Task: estimate the r2SCAN0 result for monoclinic AlGaV2O8 [C2/m, #12].
Answer: theoretical smallest direct gap 5.842 eV

Q: What does HSEsol give for rhombohedral La6MoO12 [R-3, #148]?
A: The theoretical smallest direct gap is 3.723 eV.